Simulation summary

* fluorine incorporated in place of oxygen in an amorphous InGaZnO4 network quenched at 270 kelvin per picosecond, at an O site originally bonded to Zn at 1.93 Å, In at 2.06 Å, In at 2.13 Å, Fermi level at the conduction band minimum, against ½F2 and ½O2: DD-PBE0 (remark: a learned potential made the glass; not checked against measurements; one site in one model) defect formation energy, q = +1 -1.15 eV, defect formation energy, q = -1 0.26 eV